DFT results

| crystal | system | theory | remark | result |
|---|---|---|---|---|
| amorphous Al2O3 on amorphous InGa3Zn2O8 | Ga vacancy with added H (charge 0; 1.5 Å into the amorphous InGa3Zn2O8 from the interface; nearest its centre are O at 1.0 Å, Zn at 1.2 Å and H at 1.7 Å) in a stack | PBEsol on HSE06 geometries | atoms' shifts narrowly missed their lab check; one small model of the interface; includes a wider rearrangement of the stack; atoms move off their sites | O 1s ΔBE due to the defect (initial state, single atom, r = 3.6 Å from the defect centre) -1.07 eV; Ga 2p ΔBE due to the defect (initial state, single atom, r = 3.6 Å from the defect centre) 0.15 eV; Al 2p ΔBE due to the defect (initial state, single atom, r = 3.8 Å from the defect centre) 0.03 eV; initial-state contribution to the defect-induced O 1s binding-energy shift ΔE$_{B}$ of an individual atom 3.9 Å from the defect center (algebraically lower of 2 distinct shifts at that distance) 0.06 eV; initial-state O 1s core-level shift (CLS) in binding energy due to the defect for a single atom at 3.9 Å from its centre (higher in value of 2 inequivalent sites there) 0.19 eV; Ga 2p ΔBE due to the defect (initial state, single atom, r = 4.4 Å from the defect centre) 0.31 eV |
| HfO2/SiO2 on Si0.75Ge0.25(001) strained to Si | Si dangling bond (backed by two Ge and one Si) with added S (charge -1; 0.2 Å into the Si0.75Ge0.25 from the Si0.75Ge0.25/SiO2 interface at the channel's lower face; nearest its centre are S at 1.1 Å, Si at 1.1 Å and Si at 2.5 Å) in a stack | PBEsol on HSE06 geometries | atoms' shifts narrowly missed their lab check; one small model of the interface; the alloy is an ordered stand-in | O 1s ΔBE due to the defect (initial state, single atom, r = 4.1 Å from the defect centre) 0.09 eV; O 1s ΔBE due to the defect (initial state, single atom, r = 4.2 Å from the defect centre) 0.06 eV; Si 2p ΔBE due to the defect (initial state, single atom, r = 4.3 Å from the defect centre) -0.03 eV; Si 2p ΔBE due to the defect (initial state, single atom, r = 4.4 Å from the defect centre) 0.01 eV; Si 2p ΔBE due to the defect (initial state, single atom, r = 4.5 Å from the defect centre) 0.10 eV; Si 2p ΔBE due to the defect (initial state, single atom, r = 4.7 Å from the defect centre) 0.00 eV |
| amorphous InGaZn$_{4}$O$_{7}$ capped with amorphous HfO$_{2}$ | O vacancy with added F (charge +1; 1.8 Å into the amorphous HfO2 from the interface; nearest its centre are F at 0.0 Å, Hf at 2.2 Å and Hf at 2.2 Å) in a stack | PBEsol on HSE06 geometries | atoms' shifts narrowly missed their lab check; one small model of the interface | O 1s ΔBE due to the defect (initial state, single atom, r = 3.2 Å from the defect centre) 0.14 eV; O 1s ΔBE due to the defect (initial state, single atom, r = 3.3 Å from the defect centre) 0.15 eV; O 1s ΔBE due to the defect (initial state, single atom, r = 3.4 Å from the defect centre) 0.22 eV; Hf 4f ΔBE due to the defect (initial state, single atom, r = 3.6 Å from the defect centre) -0.01 eV |